Simulation summary

[r²SCAN] CoFe in P-6m2: net magnetization = 2.3 μB per atom; vs expt.: CoFe (CuZn type, Pm-3m): saturation moment per atom 2.35 μB (0 K, ordered state)
[PBE+D3] Sr2SeS in P4/nmm, neutral Sr vacancy (next to 1 S and 5 Se), 32-atom cell (remark: doubtful: the moment doesn't fit the electron count, so bands are partly filled on this k-mesh): cell spin magnetic moment = 1.542 μ_B, maximum atom-resolved spin moment = 0.506 μ_B
[DFT-LDA] orthorhombic platinum monogermanide(100) surface, 11.5 Å thin film: workfunction = 5.1 eV
[MS2] MgZn5S3Se3 in #156, In_Zn center (site 1 of 5), substituted fraction x = 1/15 (remark: doubtful: the moment doesn't fit the electron count, so bands are partly filled on this k-mesh): calculated widest DOS gap near the Fermi level EF = 1.611 eV, calculated HOMO-LUMO gap = 0.000 eV